Simulation summary

With PBEsol, we obtain for the (10-10) face of Al2S3 (aluminum sulfide) (space group R-3c, rhombohedral) (7.0 Å film) an ionization potential (IP) of 6.3 eV.